Q: What does DFT-PBEsol give for MgRh5 in R32 ((0001)-plane biaxial strain: -2.4%)?
A: The density of states within about 0.2 eV of the Fermi energy is 1.374 states/eV per atom, the strain energy per atom is 22.30 meV atom⁻¹ and the mean in-plane stress (negative in compression) is -11.54 GPa.

Q: What does TM give for Y3AsTe2 in P-3m1 ((0001)-plane biaxial strain: +1.5%)?
A: The density of states within about 0.2 eV of the Fermi energy is 0.447 states/eV per atom, the strain energy per atom is 3.487 meV atom⁻¹ and the mean in-plane stress (negative in compression) is 1.350 GPa.

Q: What does rVV10 give for Sn3S5Se in P3m1 (on the lattice of V3S5Se)?
A: The density of states within about 0.2 eV of the Fermi energy is 0.386 states/eV per atom.

Task: estimate the DFT-PBEsol result for CuInGe in F-43m (using the LiInGe cell parameters).
Answer: density of states within about 0.2 eV of the Fermi energy 0.285 states/eV per atom and average Fermi velocity 8.834 10⁵ m/s

Q: What does MS-PBEl give for Au3Zn in Cmmm?
A: The density of states within about 0.2 eV of the Fermi energy is 0.291 states/eV per atom and the average Fermi velocity is 9.351 10⁵ m/s.

Q: What does sX-LDA give for YHfPt4Ge2 in P-6m2?
A: The density of states within about 0.2 eV of the Fermi energy is 0.232 states/eV per atom.

Task: estimate the MS2 result for Zn3Al in I4/mmm.
Answer: density of states within about 0.2 eV of the Fermi energy 0.301 states/eV per atom and average Fermi velocity 14.18 10⁵ m/s

Q: What does r²SCAN-L give for Hf3TiP4 in P3m1 (at 5 GPa)?
A: The density of states within about 0.2 eV of the Fermi energy is 0.296 states/eV per atom.

Task: estimate the DFT-r2SCAN result for ZrAuCu4 in F-43m ((111)-plane biaxial strain: -1.6%).
Answer: density of states within about 0.2 eV of the Fermi energy 0.527 states/eV per atom, strain energy per atom 7.037 meV atom⁻¹ and mean in-plane stress (negative in compression) -5.192 GPa

Task: estimate the SOGGA11 result for V3B4 in Immm (uniaxial strain ∥ [100]: -1%).
Answer: density of states within about 0.2 eV of the Fermi energy 0.471 states/eV per atom, strain energy per atom 1.606 meV atom⁻¹ and uniaxial stress (tension positive) -5.398 GPa

Task: estimate the LDA (VWN) result for ScTiW4 in F-43m (using the ScTiFe4 cell parameters).
Answer: density of states within about 0.2 eV of the Fermi energy 0.520 states/eV per atom

Q: What does DFT-r2SCAN give for Al2B2SbAs3 in Cm?
A: The density of states within about 0.2 eV of the Fermi energy is 0.055 states/eV per atom.

Task: estimate the MS1 result for VMo2CrO6 in R3.
Answer: density of states within about 0.2 eV of the Fermi energy 0.436 states/eV per atom

Task: estimate the DFT (LDA) result for In2PSb in C2/m.
Answer: density of states within about 0.2 eV of the Fermi energy 0.471 states/eV per atom, average Fermi velocity 8.224 10⁵ m/s, isotropic shear modulus μ (Hill approximation) 25.55 GPa, Young's modulus E in the Hill approximation 68.36 GPa, Voigt-Reuss-Hill Poisson ratio ν_VRH 0.338 and longitudinal sound velocity vl (polycrystalline) 3.920 km/s

Task: estimate the DFT-HSE06 result for Sr4Ga2Al in R-3m.
Answer: density of states within about 0.2 eV of the Fermi energy 0.613 states/eV per atom

Q: What does DFT-r2SCAN give for Y4MoAl3 in I4/mmm (using the Sc4MoAl3 cell parameters)?
A: The density of states within about 0.2 eV of the Fermi energy is 0.573 states/eV per atom.

Task: estimate the DFT (LDA) result for Hf2CuH2 in I4/mmm (using the Hf2PdH2 cell parameters).
Answer: density of states within about 0.2 eV of the Fermi energy 0.559 states/eV per atom

Task: estimate the DFT-r2SCAN result for Ta4Pd5Au in Cmmm.
Answer: density of states within about 0.2 eV of the Fermi energy 0.581 states/eV per atom

Q: What does AM05 give for WV3N4 in P3m1?
A: The density of states within about 0.2 eV of the Fermi energy is 0.609 states/eV per atom.

Task: estimate the DFT-r2SCAN result for CaCuF6 in R-3 ((0001)-plane biaxial strain: +1.6%) (remark: doubtful: the average over energy may be far from the value at the Fermi level itself, and can even change the other way).
Answer: density of states within about 0.2 eV of the Fermi energy 0.659 states/eV per atom

Task: estimate the DFT (LDA) result for MoV2S6 in R-3.
Answer: density of states within about 0.2 eV of the Fermi energy 0.625 states/eV per atom

Task: estimate the r²SCAN+SOC result for MoSiC2 in R3m.
Answer: density of states within about 0.2 eV of the Fermi energy 0.359 states/eV per atom and average Fermi velocity 3.170 10⁵ m/s

Q: What does MS2 give for ScZrSnN in P63mc (using the ScTiSnN cell parameters)?
A: The density of states within about 0.2 eV of the Fermi energy is 0.351 states/eV per atom.

Task: estimate the DFT-HSE06 result for CdZnGe2Bi4 in I-4 (-1.5% biaxial strain in the (001) plane).
Answer: density of states within about 0.2 eV of the Fermi energy 0.040 states/eV per atom, strain energy per atom 2.586 meV atom⁻¹ and mean in-plane stress (negative in compression) -0.843 GPa

Q: What does rev-vdW-DF2+SOC give for Ba2CeRuO6 in Fm-3m?
A: The density of states within about 0.2 eV of the Fermi energy is 0.408 states/eV per atom, the largest local spin magnetic moment μ_spin is 1.345 μB and the maximum magnitude of the site-projected orbital moment is 0.077 μB.

Task: estimate the rVV10 result for Ru6GeSi2 in P-62m.
Answer: density of states within about 0.2 eV of the Fermi energy 0.941 states/eV per atom

Task: estimate the DFT-HSE06 result for Mg2NiCu in Fm-3m.
Answer: density of states within about 0.2 eV of the Fermi energy 0.317 states/eV per atom and average Fermi velocity 10.61 10⁵ m/s

Task: estimate the rev-vdW-DF2 result for W3VCN in Imm2 (-1.5% biaxial strain in the (010) plane).
Answer: density of states within about 0.2 eV of the Fermi energy 0.400 states/eV per atom

Task: estimate the DFT (LDA) result for MgScNi in Cmcm.
Answer: density of states within about 0.2 eV of the Fermi energy 0.740 states/eV per atom

Q: What does WC give for Nb3TaMo4 in P4/mmm?
A: The density of states within about 0.2 eV of the Fermi energy is 0.584 states/eV per atom.

Task: estimate the HSEsol result for Sc4AuCu3 in P4/mmm.
Answer: density of states within about 0.2 eV of the Fermi energy 0.544 states/eV per atom

Task: estimate the HSE12 result for In4GeS3 in I4/mmm (uniaxial strain ∥ [100]: +1%).
Answer: density of states within about 0.2 eV of the Fermi energy 0.217 states/eV per atom, strain energy per atom 0.651 meV atom⁻¹ and uniaxial stress (tension positive) 0.879 GPa